Calculations on the gas-phase reaction vtms → Si(CH2)(CH3)2 + C2H4 (vtms: vinyltrimethylsilane, SiC5H12) with PBE0-D3(BJ) (remark: not checked against measurements) yield a heat of reaction, ΔH, at 298 K of 225.8 kJ/mol and a ΔS at 298 K and 1 bar of 150 J/(mol K). With r2SCAN+rVV10, we obtain for ZrCl4 adsorbed on amorphous Al2O3 with 7.2 F per nm² (0.90 intact molecules per nm²) (remark: one small patch, and a learned potential made the glass; the surface is metastable, as it has a lower form; a bond of the surface opens) a shortest bond length between an Zr atom of the adsorbate and an O atom of the surface of 2.50 Å, a shortest bond length between an Cl atom of the adsorbate and an Al atom of the surface of 2.29 Å, a shortest bond length between an Zr atom of the adsorbate and an F atom of the surface of 2.14 Å and a largest Zr-Cl bond length change upon adsorption of 0.248 Å. With ωB97M-V//ωB97X-D3(BJ), we obtain for the gas-phase dissociation SnMe3(CF3)⁻ → SnMe2(CF3) + CH3⁻ (remark: not checked against measurements; the ion is at best metastable; a dipole-bound anion wouldn't show in this basis) a fragmentation energy at 0 K of 2.86 eV. Calculations on the gas-to-solid reaction forming one TaSi2(s) from TaF5(g) and 13/2 SiH3Cl(g), with 5/4 SiF4(g), 13/4 SiH2Cl2(g) and 13/2 H2(g) as by-products with optB88-vdW//rev-vdW-DF2 (remark: this method missed its lab check, putting depositions too far uphill) yield an electronic energy of reaction of -2.59 eV, a Δ_rG at 200 °C, p_i = 1 bar for every gas of -4.12 eV, a Δ_rG at 300 °C, p_i = 1 bar for every gas of -4.40 eV and a Δ_rG at 400 °C, p_i = 1 bar for every gas of -4.69 eV. Calculations on an O atom (neighbours Zn at 1.97 Å (which has 4 O), In at 2.10 Å (5 O), In at 2.14 Å (5 O), In at 2.62 Å (5 O); 2.54 Å from the defect) at an O vacancy holding two H (charge 0; as two H on metals; the missing O was bonded to 3 In and 1 Zn; nearest metals Zn at 1.9 Å, In at 2.1 Å, In at 2.2 Å, In at 2.7 Å and Zn at 3.2 Å) in amorphous InZnO_x (In/Zn = 1/1) with DFT-r2SCAN (remark: such values missed their lab check; a learned potential made the glass) yield a ¹⁷O quadrupole coupling constant (C_Q) of 3.84 MHz and an electric-field-gradient (EFG) asymmetry η of 0.77. With r2SCAN + spin-orbit coupling + Boltzmann transport with a constant mean free path, we obtain for LiPdGa2 in Fm-3m (r2SCAN structure) (remark: the same calculation in r2SCAN missed its lab check) a 295 K Hall concentration (unsigned, from the mean Hall coefficient) of 4.30 ×10²² cm⁻³ and a μ_H/λ at 295 K (mean free path λ in nm) of 1.26 cm2/V·s. Calculations on the reaction SiN(CH3)2* → N(CH3)2* + Si* on Si-terminated C54-TiSi2(111) with harmonic transition-state theory on RPBE//rev-vdW-DF2 (remark: the surface itself rearranges) yield a lg(k_fwd/s⁻¹) at 200 °C of 7.9, a lg(k_fwd/s⁻¹) at 300 °C of 8.6, a lg(k_fwd/s⁻¹) at 400 °C of 9.1 and a log10 k_b (s⁻¹ per site, unit coverages) at 300 °C of 10.1. With transition-state theory with Eckart tunneling on ωB97M-V//ωB97X-D3(BJ), we obtain for the gas-phase conversion of BBr3 to BBr2SiH3 via silylation by SiH4 with release of HBr (remark: not checked against measurements) a base-10 logarithm of the high-pressure-limit probability of reaction per collision at 100 °C of -25.4, a base-10 logarithm of the high-pressure-limit probability of reaction per collision at 200 °C of -20.7, a base-10 logarithm of the high-pressure-limit probability of reaction per collision at 300 °C of -17.7 and a base-10 logarithm of the high-pressure-limit probability of reaction per collision at 400 °C of -15.5. With r2SCAN+rVV10, we obtain for MoO2Cl2 adsorbed on clean Ir(111) (surface cell area 1.02 nm²) (remark: the adsorbed molecule has a nearly broken bond) an adsorption-induced change in cell dipole moment, positive with the positive end outward of -0.12 e Å, a ΔΦ of 0.20 eV, a zero-point energy correction to the adsorption energy of 0.01 eV and a molar entropy of adsorption (harmonic) at 250 °C and 1 bar of -192 J/(mol K). With rev-vdW-DF2, we obtain for a cluster of 4 Ni atoms on α-cristobalite SiO2(101) with 4.9 surface F per nm² (lowest-energy isomer identified, without surface reaction) (remark: the same calculation in r2SCAN+rVV10 missed its lab check; an atom lies within the surface; includes the cost of raising sunken adatoms to the surface) an energy per atom to break the cluster up completely into isolated adatoms on the surface of 1.35 eV. Calculations on the reaction OMe* → O* + CH3* (ligand's decomposition on a metal; following MeOH → OMe* + H) on clean Rh(111) (0.99 nm² supercell) with transition-state theory on r2SCAN+rVV10 (remark: r2SCAN+rVV10's magnetism here may be an artefact) yield a base-10 logarithm of the barrier-crossing rate constant in s⁻¹ at 100 °C of -5.9, a base-10 logarithm of the barrier-crossing rate constant in s⁻¹ at 200 °C of -1.9, a base-10 logarithm of the barrier-crossing rate constant in s⁻¹ at 300 °C of 0.7 and a base-10 logarithm of the barrier-crossing rate constant in s⁻¹ at 400 °C of 2.6. Calculations on the 96 O atoms in amorphous InGaZnO4 (cooled at 3 K/ps) (defect-free, quenched sample 2) with r2SCAN with semicore states (remark: such values missed their lab check; a learned potential made the glass) yield an avg. ¹⁷O QCC magnitude (C_Q, all sites) of 3.85 MHz, an average magnitude of C_Q(¹⁷O) for the 54 O atoms bonded to 3 metals of 4.76 MHz and an average magnitude of C_Q(¹⁷O) for the 42 O atoms bonded to 4 metals of 2.67 MHz. With r2SCAN+rVV10//rev-vdW-DF2, we obtain for the reaction 5 Al(C2H5)3(g) + TiBr4(g) → TiAl(s) + 4 Al(C2H5)2Br(g) + 7/2 C2H4(g) + 7/2 C2H6(g) (remark: this method missed its lab check, putting depositions too far uphill) an electronic energy of reaction of -0.18 eV, a Δ_rG at 200 °C, p_i = 1 bar for every gas of -3.29 eV, a Δ_rG at 300 °C, p_i = 1 bar for every gas of -3.91 eV and a Δ_rG at 400 °C, p_i = 1 bar for every gas of -4.51 eV. With HISS + one-dimensional multiphonon theory with HSE06 coupling, we obtain for interstitial Au in monoclinic HfO2 in P21/c (net spin 0 μB at charge +3 and 1 μB at charge +2) (remark: one charge is never the lowest (negative U); the host also self-traps holes; the repulsion is overstated; such values missed their lab check badly, and real capture can be far faster) a hole capture cross-section σ_p at 300 K via direct multiphonon emission, defect charge q = +2 before capture of 8.5e-24 cm². Calculations on silicon at the carbon position (Si_C) in WC in P-6m2 (element-rich limits at μ_i = μ_i(pure element) or where a vacancy formation energy reaches zero, other compounds neglected) with RPBE on r2SCAN geometries (remark: not checked against measurements) yield a defect formation energy of dissolved Si, W-rich chemical potentials, bulk Si reference of 3.01 eV and a defect formation energy of dissolved Si, C-rich chemical potentials, bulk Si reference of 3.41 eV. Calculations on the MgCl⁺ + F + 2e⁻ channel in electron ionization of gaseous MgFCl with B2GP-PLYP-D3(BJ)//ωB97X-D3(BJ) (remark: not checked against measurements) yield a 0 K thermochemical threshold energy of 13.67 eV. Calculations on the reaction HfCp(NMe2)3 → C11H22HfN3* + H* (by C-H scission; HfCp(NMe2)3 = (cyclopentadienyl)tris(dimethylamido)hafnium) at a full inhibitor layer of butanethiol (bound by BuSH → C4H9S* + ½ H2; 5.7 per nm²) on bare Ru(0001) (1.57 nm² cell, gas at 10 Pa) with transition-state theory on rev-vdW-DF2//r2SCAN+rVV10 (remark: not checked against measurements; a surface atom is drawn up, over an unknown barrier; from a constrained structure, not a true saddle; the inhibitors move aside, over an unknown barrier; with estimated vibrations) yield an Arrhenius parameter E_a for the rate constant from the adsorbed state at 250 °C of 6.12 eV, a log k (base 10, k in s⁻¹) for the surface reaction from the adsorbed state at 250 °C of -50.6 and a log10 γ (γ = reaction probability per collision) at 250 °C of -65.1. With TASK on r2SCAN geometries, we obtain for bulk GaAs (F-43m) in which Be substitutes for 6.25% of the Ga (N_Be = 1.4×10²¹ cm⁻³) (periodic dopants in the neutral charge state, lattice vectors of the r2SCAN-relaxed undoped host, spin-orbit effects omitted) (remark: not checked against measurements) a Fermi level position below the valence band maximum of the undoped host at the same hole concentration with a jellium background of 0.362 eV. With scalar-relativistic MP2, we obtain for an isolated pair of neutral Li and Cl atoms (lowest electronic state found, relative to the separate atoms) (remark: not checked against measurements) an interaction energy at a separation of 0.9 Å of 29.31 eV, an interaction energy at a separation of 1 Å of 19.65 eV, an interaction energy at a separation of 1.1 Å of 12.02 eV, an interaction energy at a separation of 1.2 Å of 6.378 eV, an interaction energy at a separation of 1.3 Å of 2.381 eV and an interaction energy at a separation of 1.4 Å of -0.367 eV. With scalar-relativistic r2SCAN, we obtain for an isolated neutral Cr–Lu atom pair (sign convention: + for a positive Lu end, state: lowest found) a μ at 0.3 Å separation of 0.75 D, a μ at 0.35 Å separation of 3.09 D, a μ at 0.4 Å separation of 2.60 D, a μ at 0.45 Å separation of 0.68 D, a μ at 0.5 Å separation of -1.08 D and a μ at 0.6 Å separation of -2.59 D. Calculations on fluorine abstraction from adsorbed Al(CH3CH(CH2)CH3)3F by the aluminum/iridium-terminated (110) face of IrAl to leave Al(CH3CH(CH2)CH3)3 and F on the surface with optB88-vdW//rev-vdW-DF2 (remark: this method puts whole depositions too far uphill; a bond is so stretched that an adsorbate may be little more than its pieces) yield a reaction energy at infinite separation of the adsorbed species of 0.72 eV. With ωB97M-V//ωB97X-D3(BJ), we obtain for the gas-phase dissociation SnCl2(NEt2) → SnCl(NEt2) + Cl (remark: not checked against measurements) a dissociation energy at 0 K of 2.27 eV. Calculations on an In atom (bonded to 5 O; to 6 O without the defect; 3.71 Å from the defect) at an O vacancy holding one H (charge +1; as H on metal; the missing O was bonded to 3 In and 1 Ga; nearest metals In at 1.9 Å, In at 2.5 Å, In at 2.6 Å, Ga at 2.7 Å and Zn at 3.0 Å) in amorphous phase of In-Ga-Zn-O with 1:2:1 cation stoichiometry with LAK on r2SCAN geometries (remark: such values missed their lab check, which had only other elements; a learned potential made the glass; includes a lasting rearrangement of the glass) yield a quadrupole coupling constant C_Q of ¹¹⁵In of -214 MHz. With rev-vdW-DF2//r2SCAN+rVV10, we obtain for the reaction BuCCH → C6H9* + H* (by C-H scission; BuCCH = 1-hexyne) on clean Cu(111) (surface cell area 0.88 nm²) (remark: r2SCAN+rVV10 missed its lab check on barriers) a reaction barrier from the adsorbed state of 1.58 eV and an E_TS − E(separated reactants) of 0.03 eV. Calculations on an O atom (bonded to 1 In, 1 Ga and 1 Zn; 2.53 Å from the defect) at interstitial H (charge -1; as H on metal; nearest metals Ga at 1.6 Å, Ga at 2.5 Å, Zn at 2.8 Å, Zn at 2.9 Å and Zn at 3.4 Å) in amorphous phase of In-Ga-Zn-O with 1:3:2 cation stoichiometry with LAK on r2SCAN geometries (remark: such values missed their lab check; a learned potential made the glass; usually not the lowest form at this charge; includes a lasting rearrangement of the glass) yield a ¹⁷O quadrupole coupling constant (C_Q) of 4.79 MHz. With HSE06 on r2SCAN+rVV10 geometries, we obtain for dual cation-doped m-Hf0.5Zr0.5O2 (P21/c) with Gd on 12.5% and Si on 6.25% of cation sites and charge-compensating vacancies on 3.12% of O sites (zero pressure, one Hf13Zr13Gd4Si2O62 SQS) (remark: not checked against measurements; 4f levels left out) a calculated band-gap energy (counting any defect levels) of 5.17 eV. With HSE06 on r2SCAN geometries, we obtain for an O atom (bonded to 1 Ga and 3 Zn at 1.87 to 2.25 Å) in amorphous phase of In-Ga-Zn-O with 1:3:6 cation stoichiometry (undefected host, quenched structure no. 2) (remark: such values missed their lab check; a learned potential made the glass) a ¹⁷O quadrupole coupling constant (C_Q) of 3.59 MHz. With LAK on r2SCAN geometries, we obtain for an O atom (bonded to 2 In and 1 Ga; 2.72 Å from the defect) at an O vacancy holding one H (charge -1; as H on metal; the missing O was bonded to 1 In and 2 Ga; nearest metals Ga at 1.9 Å, In at 2.0 Å, Ga at 2.7 Å, Zn at 3.1 Å and Zn at 3.3 Å) in amorphous In-Ga-Zn oxide (In:Ga:Zn = 2:1:1) (remark: such values missed their lab check; a learned potential made the glass; it may ionize in a larger cell; metals trap two of the electrons, and in HSE06 such forms are almost never as stable as charge +1) a ¹⁷O quadrupole coupling constant (C_Q) of -3.94 MHz. With ωB97M-V/SMD//B3LYP-D4 with no outer waters, we obtain for aqueous [VO2(C2O4)(H2O)]⁻ (distorted trigonal bipyramidal, singlet, ligand bound by 2 carboxyl O; ligand, in any protonation state: oxalate) a V partial atomic charge (IAO) of 1.42 e, an intrinsic atomic orbital charge on the oxalate ligand of -1.37 e, a mean q_IAO per oxo ligand of -0.62 e, a net IAO charge on the coordinated water molecule of 0.20 e and a most positive H atomic charge (IAO) of 0.448 e. With DFT-r2SCAN, we obtain for an O atom (bonded to 2 Ga and 1 Zn; 3.35 Å from the defect) at an O vacancy (charge 0; the missing O was bonded to 2 In, 1 Ga and 1 Zn; nearest metals Ga at 1.6 Å, In at 1.8 Å, Zn at 2.3 Å, In at 2.7 Å and In at 3.5 Å) in amorphous In-Ga-Zn oxide (In:Ga:Zn = 5:1:6) (remark: not checked against measurements; a learned potential made the glass; with the core hole its sign may differ) a ΔE_B(O 1s, initial state) with respect to the pristine-film O average of -0.21 eV and an initial-state O 1s core-level binding energy shift relative to the same atom in the defect-free structure of -0.21 eV. With DFT-r2SCAN, we obtain for Pt on Ga's site in beta-Ga2O3 in C2/m (on the Ga site with 6 O neighbours at a mean 2.00 Å, net spin 0 μB at charge +1 and 1 μB at charge 0) (remark: the host also self-traps holes; from an extrapolated curve; such barriers missed their lab check, and real ones can be far lower) a Marcus barrier for valence-band hole capture by the 0 charge state of 0.33 eV. Calculations on the reaction Mo(PhEt)2 → C16H19Mo* + H* (by C-H scission; Mo(PhEt)2 = bis(ethylbenzene)molybdenum) at a full inhibitor layer of (dimethylamino)trimethylsilane (bound by SiMe3(NMe2) → SiC5H14N* + ½ H2; 2.0 per nm²) on clean Mo(110) (surface cell area 1.54 nm²) with r2SCAN+rVV10 (remark: not checked against measurements; a structure isn't fully relaxed; an unconfirmed saddle) yield an E_TS − E(separated reactants) of 0.51 eV and an E_TS(inhibited) − E_TS(uninhibited), each at its best site of 4.04 eV.